Computed values

silicon(IV) oxide (SiO2) (Cmcm) by r2SCAN shifted to the HSE06 gap => static refractive index n(0) 1.37, optical permittivity ε_opt 1.89, refractive index at 589 nm 1.38, Δn (long-wavelength limit) 0.001, 589 nm birefringence 0.001, Abbe number V_d 87; vs lab value: SiO2 (amorphous): electronic permittivity 2.13 (293 K, square of refractive index); SiO2 (amorphous, fused silica glass): refractive index 1.458 (at 589 nm); SiO2 (quartz (amethyst), P3121): size of the birefringence 0.009 (single crystal)
CuHgF4 (I4/mcm) by r2SCAN shifted to the HSE06 gap => static refractive index n(0) 1.68, optical permittivity ε_opt 2.81, refractive index at 589 nm 1.70, Δn (long-wavelength limit) 0.031, 589 nm birefringence 0.036, Abbe number V_d 39
RaZr(PO4)2 (C2/m) by r2SCAN shifted to the HSE06 gap => static refractive index n(0) 1.67, optical permittivity ε_opt 2.80, refractive index at 589 nm 1.69, Δn (long-wavelength limit) 0.038, 589 nm birefringence 0.041, Abbe number V_d 54
Na4AgAt5 (R-3m) by r2SCAN+rVV10 shifted to the HSE06 gap => static refractive index n(0) 2.11, optical permittivity ε_opt 4.43, refractive index at 589 nm 2.21, Δn (long-wavelength limit) 0.015, 589 nm birefringence 0.021, absorption threshold for vertical transitions at α = 1 μm⁻¹ 3.10 eV
Eu(BH4)3 (Fm-3c) by r2SCAN shifted to the HSE06 gap => static refractive index n(0) 1.64, optical permittivity ε_opt 2.70, refractive index at 589 nm 1.73, absorption threshold for vertical transitions at α = 1 μm⁻¹ 2.68 eV, computed optical absorption onset relative to E_g 0.05 eV, absorption threshold for vertical transitions at α = 10 μm⁻¹ 2.71 eV
KSeBr3 (P2_1/m) by r2SCAN+rVV10 shifted to the HSE06 gap => static refractive index n(0) 2.34, optical permittivity ε_opt 5.48, refractive index at 589 nm 2.61, Δn (long-wavelength limit) 0.694, 589 nm birefringence 0.949, Abbe number V_d 5.5
Ta8O13(SO4)8 (R-3) by r2SCAN shifted to the HSE06 gap => static refractive index n(0) 1.83, optical permittivity ε_opt 3.37, refractive index at 589 nm 1.90, Δn (long-wavelength limit) 0.012, 589 nm birefringence 0.032, absorption threshold for vertical transitions at α = 1 μm⁻¹ 2.18 eV
Li3BiZn2O6 (C2/m) by r2SCAN shifted to the HSE06 gap => static refractive index n(0) 1.98, optical permittivity ε_opt 3.93, refractive index at 589 nm 2.04, Δn (long-wavelength limit) 0.062, 589 nm birefringence 0.066, Abbe number V_d 24
Ca2NF (R3m) by r2SCAN shifted to the HSE06 gap => static refractive index n(0) 2.02, optical permittivity ε_opt 4.09, refractive index at 589 nm 2.13, Δn (long-wavelength limit) 0.054, 589 nm birefringence 0.086, Abbe number V_d 11
SrBi2F8 (C2/m) by r2SCAN shifted to the HSE06 gap+SOC => static refractive index n(0) 1.77, optical permittivity ε_opt 3.13, refractive index at 589 nm 1.80, Δn (long-wavelength limit) 0.036, 589 nm birefringence 0.034, Abbe number V_d 34
Be2(BO3)(OH)·H2O (P1) by r2SCAN+rVV10 shifted to the HSE06 gap => static refractive index n(0) 1.53, optical permittivity ε_opt 2.35, refractive index at 589 nm 1.54, Δn (long-wavelength limit) 0.088, 589 nm birefringence 0.091, Abbe number V_d 92; vs lab value: Be2(BO3)(OH)(H2O) (berborite): refractive index 1.58 (at 589 nm)
AgTiO3 (P-1) by r2SCAN shifted to the HSE06 gap => static refractive index n(0) 2.95, optical permittivity ε_opt 8.69, refractive index at 589 nm 2.52, Δn (long-wavelength limit) 0.954, 589 nm birefringence 0.890, absorption threshold for vertical transitions at α = 1 μm⁻¹ 1.30 eV
C5H9N2O4P (P2_1) by r2SCAN+rVV10 shifted to the HSE06 gap => static refractive index n(0) 1.67, optical permittivity ε_opt 2.80, refractive index at 589 nm 1.71, Δn (long-wavelength limit) 0.162, 589 nm birefringence 0.176, Abbe number V_d 23
ZrIBr (P2_1/m) by r2SCAN+rVV10 shifted to the HSE06 gap => static refractive index n(0) 3.31, optical permittivity ε_opt 10.9, refractive index at 589 nm 3.04, Δn (long-wavelength limit) 1.806, 589 nm birefringence 1.001, absorption threshold for vertical transitions at α = 1 μm⁻¹ 0.74 eV
K2ZrH6 (Ama2) by r2SCAN shifted to the HSE06 gap => static refractive index n(0) 1.88, optical permittivity ε_opt 3.54, refractive index at 589 nm 1.94, Δn (long-wavelength limit) 0.094, 589 nm birefringence 0.114, Abbe number V_d 20
BiGaS3 (Ama2) by r2SCAN+rVV10 shifted to the HSE06 gap => static refractive index n(0) 2.72, optical permittivity ε_opt 7.39, refractive index at 589 nm 2.97, Δn (long-wavelength limit) 0.046, 589 nm birefringence 0.056, absorption threshold for vertical transitions at α = 1 μm⁻¹ 2.70 eV
KLiSi2O5 (P2_1) by r2SCAN shifted to the HSE06 gap => static refractive index n(0) 1.54, optical permittivity ε_opt 2.37, refractive index at 589 nm 1.55, Δn (long-wavelength limit) 0.014, 589 nm birefringence 0.014, Abbe number V_d 78; vs lab value: KLiSi2O5 (phase not stated): refractive index 1.54 (at 589 nm, middle principal value)
C13H21NO4S (C2) by r2SCAN+rVV10 shifted to the HSE06 gap => static refractive index n(0) 1.64, optical permittivity ε_opt 2.70, refractive index at 589 nm 1.66, Δn (long-wavelength limit) 0.012, 589 nm birefringence 0.013, Abbe number V_d 70
SrBi2TiO6 (R3) by r2SCAN shifted to the HSE06 gap+SOC => static refractive index n(0) 2.37, optical permittivity ε_opt 5.60, refractive index at 589 nm 2.50, Δn (long-wavelength limit) 0.142, 589 nm birefringence 0.185, Abbe number V_d 12
ZnBrCl (Cmc21) by r2SCAN+rVV10 shifted to the HSE06 gap => static refractive index n(0) 1.81, optical permittivity ε_opt 3.26, refractive index at 589 nm 1.84, Δn (long-wavelength limit) 0.052, 589 nm birefringence 0.059, Abbe number V_d 35
AgBi5Te8 (F-43m) by r2SCAN shifted to the HSE06 gap+SOC => static refractive index n(0) 4.38, optical permittivity ε_opt 19.1, refractive index at 589 nm 4.39, absorption threshold for vertical transitions at α = 1 μm⁻¹ 0.84 eV, computed optical absorption onset relative to E_g 0.16 eV, absorption threshold for vertical transitions at α = 10 μm⁻¹ 1.15 eV
AgPaV2O8 (P-3m1) by r2SCAN shifted to the HSE06 gap => static refractive index n(0) 2.02, optical permittivity ε_opt 4.09, refractive index at 589 nm 2.09, Δn (long-wavelength limit) 0.103, 589 nm birefringence 0.099, Abbe number V_d 22
ordered Cs1.5Rb0.5ZnSn (Pm) by r2SCAN shifted to the HSE06 gap => static refractive index n(0) 3.04, optical permittivity ε_opt 9.24, refractive index at 589 nm 3.69, Δn (long-wavelength limit) 0.665, 589 nm birefringence 1.269, absorption threshold for vertical transitions at α = 1 μm⁻¹ 1.00 eV
Na6Ge2S7 (C2/c) by r2SCAN shifted to the HSE06 gap => static refractive index n(0) 2.01, optical permittivity ε_opt 4.05, refractive index at 589 nm 2.09, Δn (long-wavelength limit) 0.021, 589 nm birefringence 0.018, Abbe number V_d 18
BiCrF5 (C2/c) by r2SCAN+U shifted to the HSE06 gap => static refractive index n(0) 1.62, optical permittivity ε_opt 2.64, refractive index at 589 nm 1.65, Δn (long-wavelength limit) 0.035, 589 nm birefringence 0.055, Abbe number V_d 26
Na3TbBi2S6 (C2/m) by r2SCAN shifted to the HSE06 gap => static refractive index n(0) 2.63, optical permittivity ε_opt 6.94, refractive index at 589 nm 2.86, Δn (long-wavelength limit) 0.207, 589 nm birefringence 0.282, Abbe number V_d 9.0
PbN2Br2 (C2/m) by r2SCAN+rVV10 shifted to the HSE06 gap => static refractive index n(0) 1.93, optical permittivity ε_opt 3.72, refractive index at 589 nm 2.00, Δn (long-wavelength limit) 0.106, 589 nm birefringence 0.119, Abbe number V_d 17
ZnVMoO4 (C2/c) by r2SCAN+U shifted to the HSE06 gap => static refractive index n(0) 2.19, optical permittivity ε_opt 4.79, refractive index at 589 nm 2.30, Δn (long-wavelength limit) 0.094, 589 nm birefringence 0.146, absorption threshold for vertical transitions at α = 1 μm⁻¹ 2.44 eV
Cu3P4S3I3 (Pnma) by r2SCAN+rVV10 shifted to the HSE06 gap => static refractive index n(0) 2.44, optical permittivity ε_opt 5.94, refractive index at 589 nm 2.61, Δn (long-wavelength limit) 0.131, 589 nm birefringence 0.183, absorption threshold for vertical transitions at α = 1 μm⁻¹ 2.84 eV
NaBr11 (P-1) by r2SCAN+rVV10 shifted to the HSE06 gap => static refractive index n(0) 2.36, optical permittivity ε_opt 5.58, refractive index at 589 nm 2.63, Δn (long-wavelength limit) 0.445, 589 nm birefringence 0.538, Abbe number V_d 5.6
ordered PbTe0.8Se0.2 (I4/mmm) by r2SCAN+rVV10 shifted to the HSE06 gap => static refractive index n(0) 4.59, optical permittivity ε_opt 21.1, refractive index at 589 nm 7.50, Δn (long-wavelength limit) 0.014, 589 nm birefringence 0.006, absorption threshold for vertical transitions at α = 1 μm⁻¹ 1.14 eV
lead monoselenide (PbSe) (I4/mmm) by r2SCAN+rVV10 shifted to the HSE06 gap => static refractive index n(0) 3.59, optical permittivity ε_opt 12.9, refractive index at 589 nm 4.77, Δn (long-wavelength limit) 0.598, 589 nm birefringence 1.584, absorption threshold for vertical transitions at α = 1 μm⁻¹ 1.68 eV; vs lab value: PbSe (Fm-3m): refractive index 4.65 (at 1240 nm); PbSe (rock-salt, Fm-3m): electronic permittivity 25.2